Simulation summary

| formula | functional | remark | theoretical gap with tail states [eV] |
|---|---|---|---|
| amorphous Si69Sr31 oxynitride with 28% N | DFT-HSE06 | a learned potential made the glass | 4.143 |
| glassy Si17Ta13.2Ti1.9O61.7N6.1 | DFT-r2SCAN | a learned potential made the glass | 2.567 |
| glassy Si-Y-O (cation ratio Si:Y = 74:26) | DFT-HSE06 | a learned potential made the glass | 5.858 |
| glassy GeO2 | DFT-HSE06 | a learned potential made the glass | 5.22 |